Computed values

Task: estimate the DFT-HSE06 result for a F_i[0] center in In2IrO6 (space group Pnnm) (36-atom cell) (remark: doubtful: the run may have ended in a false, metastable or unconverged electronic or spin state).
Answer: density of states N(E) averaged over approximately EF ± 0.4 eV 0.183 states/eV per atom

Q: What does HISS give for a W_Zr center (site 1 of 2) in NbZr2Hf2N5 (space group C2) (1 in 6)?
A: The density of states N(E) averaged over approximately EF ± 0.4 eV is 0.218 states/eV per atom.

Q: What does DFT-r2SCAN give for an Ir_i[0] center in IrScBaO6 (space group P312) (27-atom cell)?
A: The density of states N(E) averaged over approximately EF ± 0.4 eV is 0.148 states/eV per atom, the electron spin polarization in an energy window around EF is -12.99 %, the total spin magnetic moment of the cell is 9 Bohr magnetons and the maximum spin magnetic moment on a single atom is 1.374 Bohr magnetons.

Q: What does DFT-HSE06 give for SnSc4GeSe2 (space group P2/m)?
A: The density of states N(E) averaged over approximately EF ± 0.4 eV is 0.223 states/eV per atom.

Task: estimate the MS-PBEl result for a V_Ni[0] center in Al3Ni2Ru (space group P-3m1) (36-atom cell).
Answer: density of states N(E) averaged over approximately EF ± 0.4 eV 0.451 states/eV per atom

Q: What does vdW-DF-cx give for a Cu_Pt[0] center (next to 8 Al, 1 Cu and 2 Pt) in Al9Cu2Pt4 (space group P-1) (30-atom cell)?
A: The density of states N(E) averaged over approximately EF ± 0.4 eV is 0.215 states/eV per atom.

Task: estimate the OFR2 result for an O_i[0] center in IrNb2HfO8 (space group Cmmm) (24-atom cell).
Answer: density of states N(E) averaged over approximately EF ± 0.4 eV 0.078 states/eV per atom

Q: What does DFT-HSE06 give for a Mn_Cu center (site 1 of 4) in ζ-Sn3Cu10 (space group P63/m) (1 in 20)?
A: The density of states N(E) averaged over approximately EF ± 0.4 eV is 0.171 states/eV per atom, the electron spin polarization in an energy window around EF is 0.32 %, the total spin magnetic moment of the cell is 4.48 Bohr magnetons and the maximum spin magnetic moment on a single atom is 4.431 Bohr magnetons.

Q: What does DFT-r2SCAN give for Au substituting for Pt in Ba2PtZn2 (space group C2/m) (1 in 6)?
A: The density of states N(E) averaged over approximately EF ± 0.4 eV is 0.643 states/eV per atom.

Task: estimate the rMS-RPBEl result for TiTa5Pt2 (space group P-4m2).
Answer: density of states N(E) averaged over approximately EF ± 0.4 eV 0.805 states/eV per atom

Task: estimate the DFT-PBEsol result for a Fe_Al center (next to 1 Al and 4 Au) in Al6Au2Ba2Si3 (space group I4mm) (1 in 12).
Answer: density of states N(E) averaged over approximately EF ± 0.4 eV 0.415 states/eV per atom, electron spin polarization in an energy window around EF -12.98 %, total spin magnetic moment of the cell 2.903 Bohr magnetons and maximum spin magnetic moment on a single atom 2.960 Bohr magnetons

Q: What does DFT-HSE06 give for a Co_Sb[0] center in InNiCoSb (space group Pmma) (32-atom cell)?
A: The density of states N(E) averaged over approximately EF ± 0.4 eV is 0.362 states/eV per atom, the electron spin polarization in an energy window around EF is 1.32 %, the total spin magnetic moment of the cell is 14.84 Bohr magnetons and the maximum spin magnetic moment on a single atom is 2.329 Bohr magnetons.

Q: What does DFT (LDA) give for a neutral Se vacancy in Sc2SeS (space group P63/mmc) (32-atom cell) (remark: doubtful: the average over energy may be far from the value at the Fermi level itself, and can even change the other way)?
A: The density of states N(E) averaged over approximately EF ± 0.4 eV is 0.457 states/eV per atom.

Task: estimate the vdW-DF result for Ba2F5 (space group Ibam).
Answer: density of states N(E) averaged over approximately EF ± 0.4 eV 1.027 states/eV per atom

Task: estimate the DFT-r2SCAN result for Lu substituting for W in WAlO4 (space group Cmmm) (1 in 4) (remark: doubtful: the average over energy may be far from the value at the Fermi level itself, and can even change the other way).
Answer: density of states N(E) averaged over approximately EF ± 0.4 eV 0.124 states/eV per atom

Q: What does DFT-HSE06 give for an O_i[0] center in AgPt3 (space group C2/m) (36-atom cell)?
A: The density of states N(E) averaged over approximately EF ± 0.4 eV is 0.667 states/eV per atom.

Task: estimate the r2SCAN+rVV10 result for Zr3N2S (space group P63/mmc).
Answer: density of states N(E) averaged over approximately EF ± 0.4 eV 0.287 states/eV per atom

Q: What does DFT (LDA) give for a Co_Cu center in Cu2Pd3W (space group P4/mmm) (1 in 8)?
A: The density of states N(E) averaged over approximately EF ± 0.4 eV is 0.741 states/eV per atom, the electron spin polarization in an energy window around EF is -19.74 %, the total spin magnetic moment of the cell is 2.59 Bohr magnetons and the maximum spin magnetic moment on a single atom is 1.909 Bohr magnetons.

Task: estimate the SCAN+rVV10 result for an I_Te center (site 2 of 2) in La6GeTe3S2 (space group C2/m) (1 in 9).
Answer: density of states N(E) averaged over approximately EF ± 0.4 eV 0.441 states/eV per atom

Q: What does DFT-r2SCAN give for PdCuTe4 (space group P2/m)?
A: The density of states N(E) averaged over approximately EF ± 0.4 eV is 0.508 states/eV per atom.

Task: estimate the DFT-r2SCAN result for a Hf_Sr center in In2AuSrGe (space group I4mm) (1 in 5).
Answer: density of states N(E) averaged over approximately EF ± 0.4 eV 0.351 states/eV per atom

Task: estimate the SOGGA11 result for Sr4Se3 (space group C2/m).
Answer: density of states N(E) averaged over approximately EF ± 0.4 eV 0.290 states/eV per atom

Task: estimate the r2SCAN+rVV10 result for a Lu_Y center in CaCu5-type Fe5Y (1 in 6).
Answer: density of states N(E) averaged over approximately EF ± 0.4 eV 0.748 states/eV per atom, electron spin polarization in an energy window around EF -60.88 %, total spin magnetic moment of the cell 72.92 Bohr magnetons and maximum spin magnetic moment on a single atom 2.818 Bohr magnetons

Task: estimate the OFR2 result for Pt substituting for Cu (site 2 of 6) in Cu15In4 (space group P4/mmm) (6.67% Pt).
Answer: density of states N(E) averaged over approximately EF ± 0.4 eV 0.303 states/eV per atom

Task: estimate the DFT-r2SCAN result for a V_Mg[0] center in FeMg2O4 (space group Fddd) (28-atom cell).
Answer: density of states N(E) averaged over approximately EF ± 0.4 eV 0.231 states/eV per atom, electron spin polarization in an energy window around EF 99.87 %, total spin magnetic moment of the cell 14 Bohr magnetons and maximum spin magnetic moment on a single atom 3.172 Bohr magnetons

Task: estimate the DFT-r2SCAN result for a V_Fe[0] center (site 2 of 3) in Fe9YLa2 (space group R-3m) (36-atom cell).
Answer: density of states N(E) averaged over approximately EF ± 0.4 eV 0.797 states/eV per atom, electron spin polarization in an energy window around EF -48.80 %, total spin magnetic moment of the cell 59.04 Bohr magnetons and maximum spin magnetic moment on a single atom 2.809 Bohr magnetons

Task: estimate the rVV10 result for a V_Se[0] center (site 3 of 4) in Bi4InSe7 (space group P-3m1) (36-atom cell).
Answer: density of states N(E) averaged over approximately EF ± 0.4 eV 0.299 states/eV per atom

Q: What does DFT-r2SCAN give for Ru substituting for Co in PuCo2 (space group Fd-3m) (25% Ru)?
A: The density of states N(E) averaged over approximately EF ± 0.4 eV is 1.859 states/eV per atom, the electron spin polarization in an energy window around EF is 51.94 %, the total spin magnetic moment of the cell is 11.64 Bohr magnetons and the maximum spin magnetic moment on a single atom is 4.756 Bohr magnetons.

Task: estimate the TM result for a Zr_Ti center in RuMo2Ti2 (space group I4/mmm) (1 in 10).
Answer: density of states N(E) averaged over approximately EF ± 0.4 eV 0.553 states/eV per atom

Task: estimate the r2SCAN+D3(BJ) result for a neutral Nb vacancy in 2H-NbTe2 (space group P63/mmc) (24-atom cell).
Answer: density of states N(E) averaged over approximately EF ± 0.4 eV 0.583 states/eV per atom

Q: What does N12 give for NbRu2Al (space group Fm-3m)?
A: The density of states N(E) averaged over approximately EF ± 0.4 eV is 0.127 states/eV per atom.

Q: What does DFT-HSE06 give for a Cu_Si center in CsCl-type iron monosilicide (1 in 16)?
A: The density of states N(E) averaged over approximately EF ± 0.4 eV is 0.144 states/eV per atom.